Crystal  Space group  System  Functional  Remark  Result
Si–Si bond scission by OH⁻ in water for the silicon model cluster Si(SiH$_3$)F$_2$–SiH$_3$  -  3 further explicit waters, etchant at 1 mol/L, associative path  LC-ωPBE-D3(BJ)/SMD//B3LYP-D4  this method missed its lab check  free energy of the product complex with respect to the isolated reactants at 25 °C -157.8 kJ/mol
interstitial O in amorphous InGaZnO4 of low density (5.24 g/cm³)  -  at a site where it rests at charge 0 as a peroxide ion, with O bonded to Ga at 1.91 Å, Ga at 1.95 Å, and O bonded to In at 2.17 Å  HSE06 (relaxed in HSE06)  a learned potential made the glass; not checked against measurements, and a related check on crystals missed; the RPA puts such levels lower in energy; one site in one model  (0/2-) level's depth below the conduction band minimum 1.01 eV
H interstitial in amorphous In-Ga-O (In:Ga = 1:2)  -  180-atom sample no. 1  hybrid DFT (HSE06)  a learned potential made the glass; the activation energy is too high, to judge by measurements  E$_m$ (long-range, from the deepest site), q = +1 1.50 eV
an isolated pair of neutral La and Lu atoms  -  lowest electronic state found, the interaction energy over the bare nuclei's repulsion  scalar-relativistic r2SCAN  not checked against measurements  Coulomb screening function at an internuclear distance of 0.9 Å 0.00712; Coulomb screening function at an internuclear distance of 1 Å 0.00500
the reaction RuH2(PF3)4(g) + 1/8 chd(g) → Ru(s) + 4 PF3(g) + 3/4 CH4(g)  -  chd: 1,3-cyclohexadiene  optB88-vdW//rev-vdW-DF2  this method missed its lab check, putting depositions too far uphill  electronic energy change of the reaction, ΔE 1.29 eV; Δ$_r$G at 200 °C, p$_i$ = 1 bar for every gas -1.55 eV; Δ$_r$G at 300 °C, p$_i$ = 1 bar for every gas -2.11 eV; Δ$_r$G at 400 °C, p$_i$ = 1 bar for every gas -2.66 eV
splitting of Ir(CH$_2$CHCH$_2$)(CO)* into co-products Ir(CH$_2$CHCH$_2$)* and CO* on the (211) face of iridium  -  -  harmonic transition-state theory on RPBE//rev-vdW-DF2  -  log10(k$_f$/s⁻¹) at 200 °C 5.7; log10(k$_f$/s⁻¹) at 300 °C 6.9; log10(k$_f$/s⁻¹) at 400 °C 7.7; log10(k$_{rev}$/s⁻¹) at 300 °C, per site at unit coverages 3.5
gaseous GeCl3(NSi2H6)  -  name: trichloro(disilylamino)germane  ωB97M-V//ωB97X-D3(BJ)  -  Cl 3p component of the MO hosting the attached electron after geometry relaxation of the anion 45 %; Ge 4s component of the MO hosting the attached electron after geometry relaxation of the anion 28 %; Ge 4p component of the MO hosting the attached electron after geometry relaxation of the anion 18 %; RMS orbital radius of the additional electron in the relaxed negative ion 2.2 angstrom
MoO(OH)Cl$_2$(a) → MoOCl$_2$(a) + OH(a) at the Si-terminated MoSi$_2$(112) surface, tetragonal polymorph  -  -  harmonic transition-state theory on optB88-vdW//rev-vdW-DF2  the same calculation in rev-vdW-DF2 missed its lab check on barriers  log10(k$_f$/s⁻¹) at 200 °C 11.8; log10(k$_f$/s⁻¹) at 300 °C 12.0; log10(k$_f$/s⁻¹) at 400 °C 12.1; log10(k$_{rev}$/s⁻¹) at 300 °C, per site at unit coverages 6.1
cyclo[CH2CH2CH2CH2CH2] adsorbed on Si-terminated TiSi(210) (axes b < c < a)  -  -  rev-vdW-DF2  this method missed its lab check on binding energies  harmonic Gibbs free energy of adsorption at 10 Pa and 200 °C 0.61 eV; harmonic Gibbs free energy of adsorption at 10 Pa and 300 °C 0.85 eV; harmonic Gibbs free energy of adsorption at 10 Pa and 400 °C 1.08 eV
amorphous Si3N4 with 4.3 F and 4.3 NH per nm²  -  inhibitor layer of butanethiol (bound by BuSH → C4H9S* + H*, opening a bond of the surface), 1.16 nm² cell  r2SCAN+rVV10  this method missed its lab check on layers' densities and losses; one patch of a glass that a learned potential made; sensitive to the site; the slab has a lower form; this layer may not form  differential reaction energy per molecule between coverages of 0 and 0.9 nm⁻² -1.67 eV; differential reaction energy per molecule between coverages of 0.9 and 1.7 nm⁻² -1.11 eV; differential reaction energy per molecule between coverages of 1.7 and 2.6 nm⁻² -0.30 eV
Ga$_2$O$_3$ (amorphous)  -  Ga atom (bonded to 4 O; 3.88 Å from the defect) at interstitial H (charge -1; as H on metal; nearest metals Ga at 1.6 Å, Ga at 2.0 Å, Ga at 2.7 Å, Ga at 2.8 Å and Ga at 3.2 Å)  HSE06 on r2SCAN geometries  such values missed their lab check; a learned potential made the glass; usually not the lowest form at this charge  nuclear quadrupole coupling constant C_Q of ⁷¹Ga 17.1 MHz
ZnO (zinc oxide)  -  N–vacancy defect pair (N$_{O}$–V$_{O}$), in the lowest form on its migration path  DFT (PBEsol)  a rival form or path lies close; not checked against measurements  lowest diagonal component of the elastic dipole tensor in its principal axes, for charge state +1 and a Fermi level at the valence band edge (positive if it swells the crystal) 9.5 eV; intermediate principal component of the defect elastic dipole in charge state +1, Fermi energy at the valence-band maximum, positive for a defect that expands the host 11.3 eV; largest principal elastic dipole component, q = +1, Fermi level referenced to and set at the VBM (positive sign for lattice dilation) 12.2 eV
free pair of neutral krypton and rhenium atoms  -  lowest electronic state found, classical scattering by the repulsive part of the potential, by centre-of-mass energy  scalar-relativistic Hartree-Fock  not checked against measurements  MTCS at 100 eV 5.21 Å²; MTCS at 300 eV 3.28 Å²; MTCS at 1000 eV 1.82 Å²; MTCS at 3000 eV 1.00 Å²
α-quartz SiO2  P3221  Ir on Si's site, net spin 1 μB at charge +2 and 0 μB at charge +1  DD-r2SCAN  the carrier changes its orbital on the way; from an extrapolated curve; such barriers missed their lab check, and real ones can be far lower  classical barrier for hole capture at charge state +1 (configuration-coordinate diagram) 0.00 eV
gaseous BH(OtBu)⁻  -  anion of: (tert-butoxo)hydridoboron  ωB97M-V//ωB97X-D3(BJ)  -  multiplicity of the electronic ground state 1
cubic Cu (copper)  Fm$\bar{3}$m  titanium on a copper site at a coherent twin boundary (CTB) on (111)  DFT (r2SCAN)  not checked against measurements  E$_{seg}$ at the site nearest the fault plane, negative for binding 0.031 eV; minimum segregation energy among sites near the fault, negative if attractive -0.011 eV
bare TiN(100)  -  SiH2I2 adsorbed on a full inhibitor layer of butanethiol (bound by BuSH → C4H9S* + ½ H2; 5.6 per nm²), less one molecule per cell,, 1.78 nm² cell, gas at 10 Pa  transition-state theory on optB88-vdW//r2SCAN+rVV10  not checked against measurements; the reference layer relaxed to a lower form; with estimated vibrations  lg θ$_{eq}$ for molecular adsorption at 400 °C, with no reactions considered -9.7
free pair of neutral iridium and platinum atoms  -  lowest electronic state found, the interaction energy over the bare nuclei's repulsion  scalar-relativistic r2SCAN  not checked against measurements  Coulomb screening function at an internuclear distance of 1 Å 0.00367
homogeneous gas-phase silylation step TaI$_5$ + SiH$_2$Cl$_2$ → Ta(SiHCl$_2$)I$_4$ + HI  -  -  PBE0-D3(BJ)//ωB97X-D3(BJ)  not checked against measurements  enthalpy of reaction at 298 K 85.3 kJ/mol
cubic Rh (rhodium)  Fm$\bar{3}$m  under a constant hydrostatic pressure of 8 GPa, in tension along [100], other stresses relaxed, stress and strain counted from the hydrostatic state  RPBE  -  true tensile stress σ at ε = 1% 3.17 GPa; true tensile stress σ at ε = 2.5% 7.76 GPa; true tensile stress σ at ε = 5% 14.9 GPa; true tensile stress σ at ε = 7.5% 21.1 GPa; true tensile stress σ at ε = 10% 26.2 GPa
surface reaction TiCl$_4$* + AlI$_2$* → AlClI$_2$* + TiCl$_3$* on the Al-terminated γ-TiAl(110) surface  -  -  harmonic transition-state theory on r2SCAN+rVV10//rev-vdW-DF2  the same calculation in rev-vdW-DF2 missed its lab check on barriers; the slab's lower magnetic state isn't used; further bonds break past the saddle  log10 of the forward rate constant in s⁻¹ at 200 °C, per site at unit coverages 7.6; log10 of the forward rate constant in s⁻¹ at 300 °C, per site at unit coverages 8.6; log10 of the forward rate constant in s⁻¹ at 400 °C, per site at unit coverages 9.3
HCl on the (110) surface of tungsten  -  -  r2SCAN+rVV10//rev-vdW-DF2  the same calculation in rev-vdW-DF2 missed its lab check on binding energies  harmonic Gibbs free energy of adsorption at 10 Pa and 200 °C 0.55 eV; harmonic Gibbs free energy of adsorption at 10 Pa and 300 °C 0.74 eV; harmonic Gibbs free energy of adsorption at 10 Pa and 400 °C 0.94 eV
solution-phase Si-Si bond oxidation of Si(OH)$_3$-SiH$_3$ (Si cluster model, oxidizer: Br$_2$, solvent: water)  -  3 further explicit waters, etchant at 1 mol/L, one-step oxidation  LC-ωPBE-D3(BJ)/SMD//B3LYP-D4  this method missed its lab check; the change with temperature is unreliable  log10 k (Eyring, per bond, k in s⁻¹, 80 °C, 1 M etchant) -2.8
polar orthorhombic (Pca21) HfO$_2$ with Ce on 12.5% of the cation sites  -  (111) film at -2% biaxial strain, one quasi-random Hf28Ce4O64 cell, single domain, axis 1 the long one and 3 along the polarization as counted from fluorite  DFT (PBEsol)  not checked against measurements  elastic stiffness coefficient c44 (Voigt notation) 85 GPa; elastic stiffness coefficient c55 (Voigt notation) 86 GPa; elastic stiffness coefficient c66 (Voigt notation) 123 GPa